First-principles data

[GGA-PBEsol] Zn2NbTi (P4/mmm), -1% uniaxial strain parallel to [100] (remark: without LO-TO splitting): highest-frequency Γ mode without LO–TO splitting = 294 cm^-1
[AK13] BiAlBa2O6 (Fm-3m): double refraction (n_e − n_o) = 0.000
[HSE06] Pd2SiGe2 (Cm): density of states within about 0.2 eV of the Fermi energy = 0.309 states/eV per atom
[vdW-DF3-opt2] BaMgAl3 (F222): volume = 24.9 Å³ per atom
[SevenNet-l3i5 (machine-learned potential)] RhRuBaP2 (I-4m2) (remark: without LO-TO splitting): highest-frequency Γ mode without LO–TO splitting = 360 cm^-1
[r²SCAN] SnZn2S4 (I-4): hole conductivity effective mass (directional harmonic mean) = 0.479 m₀
[EAM (force field)] Al2CuNi (R3m) (remark: doubtful: it relaxed to a cell whose proportions differ from the given one's by over 8%): elastic modulus C44 = 23.30 GPa, VRH Poisson's ratio = 0.348, speed of sound (longitudinal, polycrystalline) = 4.628 km s⁻¹, polycrystalline transverse sound velocity = 2.233 km s⁻¹, Debye characteristic temperature from elastic data = 309.7 K
[HSE06] Ti2Cu3Ga (P4/mmm), on the lattice of Ti2Ru3Ga (remark: doubtful): density of states within about 0.2 eV of the Fermi energy = 0.380 states/eV per atom
[r²SCAN] Y2OH4 (R-3m): static dielectric constant κ = 19.5
[PBEsol+D3(BJ)] AuNO2F6 (P2/m), under 1 GPa pressure: volume = 12.1 Å³ per atom
[HSE12+SOC] Ag2HgGeS2Te2 (Fmm2): volume = 27.6 Å³ per atom
[r2SCAN+D3(BJ)-ATM] Rb3LaCl6 (R-3) (remark: doubtful): hole conductivity effective mass (directional harmonic mean) = 5.299 m₀
[SevenNet-l3i5 (machine-learned potential)] Pd4Mo (I4/m), under biaxial strain of +2% in the (001) plane: volume = 15.3 Å³ per atom
[r²SCAN] AgAuScY (P4mm): density of states within about 0.2 eV of the Fermi energy = 0.630 states/eV per atom, average band velocity magnitude at E_F = 5.001 10⁵ m/s, direction-averaged ω_p = 4.682 eV, unscreened plasma energy in the basal plane = 5.120 eV, intraband plasma frequency ω_p (E ∥ c) = 3.652 eV, (ρλ)_avg over directions = 12.59 10⁻¹⁶ Ω m²
[r²SCAN] Cu3Ag5 (P4/mmm): density of states within about 0.2 eV of the Fermi energy = 0.265 states/eV per atom
[GGA-PBEsol] TlCs4Cl5 (I4), +2.4% uniaxial strain parallel to [100]: strain energy = 1.440 meV per atom, uniaxial stress (+ tensile, − compressive) = 0.487 GPa
[rev-vdW-DF2] Zr3Se4Te2 (P-3m1), on the lattice of Sn3Se4Te2 (remark: doubtful: it relaxed to a cell whose proportions differ from the given one's by over 8%): lowest Γ-point phonon frequency excluding acoustic modes (imaginary reported as negative) = 22.96 cm^-1
[r²SCAN] CaSr2BaTe4 (P2/m), +1% biaxial strain in (100), no Poisson relaxation: mean distance to the closest neighbouring atom = 3.356 Å, shortest Te–X distance (X in the first shell) = 3.327 Å, distance from Te to its farthest first-shell neighbor = 3.447 Å
[PET-OMat-S (machine-learned potential)] HgPb3S4 (P4/mmm): K_0 = 54 GPa
[HSE06+D3(BJ)] Ge2SnS2Se4 (P3m1): volume = 21.6 Å³ per atom
[GGA-PBEsol] AgKCsF5 (Pmmm): volume = 20.0 Å³ per atom
[HSE12s] RhHfSi2 (Pmn21), in the unit cell of HfNiSi2: density of states within about 0.2 eV of the Fermi energy = 0.264 states/eV per atom
[r²SCAN] zinc orthogermanate (Pbam): enthalpy of formation = -1.67 eV atom⁻¹
[PET-OMAD-S (machine-learned potential)] In2PdLa (Fm-3m): max. Γ phonon freq. (computed cell) = 157.6 cm^-1
[GGA-PBEsol] Ga2InLuN4 (I-4): electron band mass = 0.19 m₀
[HSE06] WNi2 (Immm) (remark: without LO-TO splitting): highest-frequency Γ mode without LO–TO splitting = 274 cm^-1
[MACE-MPA-0 (machine-learned potential)] Ca2CuAuO4 (P4/mmm): enthalpy of formation = -1.70 eV atom⁻¹
[r²SCAN] Sn2BaRb2Te4 (C2/m), in the unit cell of Cs2BaSn2Te4: lowest Γ-point phonon frequency excluding acoustic modes (imaginary reported as negative) = 31.94 cm^-1
[GGA-PBEsol] Cs2GeCl5I (I4mm): volume = 31.9 Å³ per atom
[HSE06] ScLuO4 (Cm) (remark: doubtful: it includes the strain energy of another functional's geometry): enthalpy of formation = -3.01 eV atom⁻¹
[HSE06] cadmium tin nitride (I-42d): calculated band-gap energy = 0.65 eV
[HSE06] Co3NiGa4Ge4 (I-42m) (remark: not the ground state): net magnetic moment μ = 0.26 μB/atom